Calculated properties

| formula | symmetry | case | functional | result |
|---|---|---|---|---|
| ordered Ga0.5Al0.5P | R3m, No. 160 | - | PBEsol | a-axis lattice constant 3.858 angstrom; c-axis lattice parameter 18.90 angstrom; crystal density 3.245 g/cm³; average nearest-neighbor distance 2.361 angstrom; shortest nearest-neighbor distance 2.361 angstrom |
| alpha-GeSe | Pnma | sheet, 3 layers | rev-vdW-DF2 | average nearest-neighbor distance 2.565 angstrom; out-of-plane distance between the outermost atoms 13.69 angstrom; mean interlayer distance 5.549 angstrom |